Computed values

Formula & Symmetry & Case & Theory & Magnetic-ion share of the DMFT DOS at the gap edge where that share is smaller (0 if gapless or if a wide band sets the gap) [%] \\
\hline
LiMg5Ni2O8 & Immm & double counting: following, bands: r2scan, kelvin: 600 & r2SCAN+DMFT at 600 K & 50 \\
NiMoN2 & P63/mmc & double counting: following, bands: r2scan, kelvin: 600 & r2SCAN+DMFT at 600 K & 33 \\
FeGeMnNb4 & P2/m & double counting: fixed, bands: r2scan, kelvin: 600 & r2SCAN+DMFT at 600 K with a fixed double counting & 0.00 \\
Ni2Pd2Au & P4/mmm & - & PBEsol+DMFT at 600 K with a fixed double counting & 0.00 \\